Calculated properties

* hexagonal La1 Ni2 Ru3 (space group P6/mmm): r2SCAN meta-GGA energy of formation -0.03 eV per atom
* triclinic Ag16 Al15 S8 Se24 Tl1 (space group P1): r2SCANh energy of formation -0.79 eV per atom
* rhombohedral Be3 Hg1 I6 (space group R-3): r2SCAN+rVV10 energy of formation -0.50 eV per atom
* tetragonal O6 Sb2 W1 (space group P42/mnm): r2SCAN meta-GGA energy of formation -1.67 eV per atom
* hexagonal ordered GaSe0.5S0.5 (space group P63mc): HSEsol energy of formation -0.71 eV per atom
* hexagonal Cs1 N36 Nb6 Si18 W3 (space group P-6m2): r2SCAN meta-GGA energy of formation -1.15 eV per atom
* monoclinic S5 Se2 Y5 (space group C2/m): DFT (PBEsol) energy of formation -2.09 eV per atom
* orthorhombic Ir2 Ni1 Pt6 (space group Immm): r2SCAN meta-GGA energy of formation 0.03 eV per atom
* tetragonal C5 Ta4 V1 (space group I4/m): r2SCAN meta-GGA energy of formation -0.65 eV per atom
* orthorhombic Cr2 Lu2 O12 W1 (space group Fddd): r2SCAN meta-GGA energy of formation -2.57 eV per atom
* triclinic B1 C5 Cl3 O10 (space group P1): r2SCAN+rVV10 energy of formation -1.32 eV per atom
* T′-La2CuO4 (space group I4/mmm): r2SCAN+U energy of formation -2.95 eV per atom
* Ta5SeS (space group I4mm): r2SCAN+rVV10 energy of formation -0.53 eV per atom
* MgHgSeS (space group R3m): r2SCAN+rVV10 energy of formation -0.88 eV per atom
* monoclinic Li4 Ni5 O12 (space group C2/c): r2SCAN+U energy of formation -1.24 eV per atom
* cubic Hf1 S2 (space group Fd-3m): r2SCAN+D4 energy of formation -1.81 eV per atom
* trigonal Bi1 K1 Se4 Zn2 (space group P-3m1): HSE06 hybrid DFT energy of formation -0.79 eV per atom
* trigonal Be3 N4 W1 (space group P-3m1): r2SCAN meta-GGA energy of formation -0.95 eV per atom
* triclinic Cu1 N8 Na7 O8 Si8 (space group P1): r2SCAN+rVV10 energy of formation -1.86 eV per atom
* tetragonal Ba3 Cl2 In2 O5 (space group I4/mmm): r2SCAN meta-GGA energy of formation -2.52 eV per atom
* orthorhombic Bi1 Ge4 Te5 (space group Immm): r2SCAN+rVV10 energy of formation 0.00 eV per atom
* triclinic Cu1 Mo2 O6 (space group P-1): r2SCAN meta-GGA energy of formation -1.79 eV per atom
* tetragonal Al1 Cr1 O4 Zn1 (space group P4122): r2SCAN meta-GGA energy of formation -2.59 eV per atom
* monoclinic Al7 Cu1 Ge1 P8 S8 Zn7 (space group Cm): r2SCANh energy of formation -0.82 eV per atom